compound, space group, theory, colour CIELAB (L*), colour CIELAB (a*), colour CIELAB (b*), colour CIELAB (C*)
PPtZr2, P2_1/m, r2SCAN, 72, 0.00, 1, 1
Mn4AuGaC2, P-6m2, r2SCAN, 78, -1, 5, 5
ScRuZn2, I4/mmm, r2SCAN, 76, -2, -7, 7
Hf3B3C, Cmcm, r2SCAN, 74, 0.00, -1, 1
Re4V5, I4/mmm, r2SCAN, 78, 1, -2, 3
Mo6Nb5Ta, Immm, r2SCAN, 78, 3, -2, 4
AgSn2Sb2, C2/m, r2SCAN+rVV10, 86, -1, -2, 2
AuPdZn4, C2/m, r2SCAN, 89, -1, 10, 10
SrMg9Al3, C2/m, r2SCAN, 92, 0.00, 0.00, 0.00
CuPt5Rh4, P4/mmm, r2SCAN, 90, 0.00, 3, 3
Pt2AuGa2, P4/mbm, r2SCAN, 79, 2, 0.00, 2
AlRu3Sc2, Cmmm, r2SCAN, 67, 7, -5, 9
Y3Zr2TaN6, C2/m, r2SCAN, 87, -8, 68, 68
BaCu2Si, Cmcm, r2SCAN, 72, 1, 4, 4
Tm2Au, Pnma, r2SCAN, 77, -2, 6, 6
UNiGa, P-62m, r2SCAN, 79, 2, 3, 3
RuSiTb, Pnma, r2SCAN, 74, 4, 0.00, 4
Y2ZrAlN, P4/mmm, r2SCAN, 79, -1, 0.00, 1
YAl2 (yttrium dialuminide), P6_3/mmc, r2SCAN, 82, -2, 3, 3
La2Ni4Al5, Fmmm, r2SCAN, 77, -1, 2, 2
Y2Pd2Sn, Cmmm, r2SCAN, 75, 3, 0.00, 3
B2CoNiY, I-4m2, r2SCAN, 73, 5, 0.00, 5
ScZr2Ag, Cm, r2SCAN, 81, 1, 2, 2
MgZn2-type Tc2Y, -, r2SCAN, 83, 0.00, 2, 2